Li2MnSiO4 (Pmn21) | r²SCAN+U | shear modulus: 47 GPa | Young's modulus: 120 GPa
Ti3TaNi12 (P-6m2) | r2SCAN | shear modulus: 107 GPa | Young's modulus: 276 GPa